[r2SCAN] a-InGaZnO4 obtained at a quenching rate of 3 K ps⁻¹, In atom (bonded to 6 O; 2.91 Å from the defect) at interstitial H (charge -1; as a hydroxyl; nearest metals Ga at 2.4 Å, In at 2.7 Å, Ga at 2.7 Å, In at 2.9 Å and Ga at 3.2 Å) (remark: not checked against measurements; a learned potential made the glass; it may ionize in a larger cell; metals trap two of the electrons, and in HSE06 such forms are almost never as stable as charge +1; without the cell's charged background, about 0.2 eV higher per unit of positive charge; with the core hole its sign may differ): initial-state In 1s binding-energy shift (relative to its element's mean in the defect-free film) = -0.13 eV, initial-state In 1s binding-energy shift (relative to the same atom without the defect) = 0.22 eV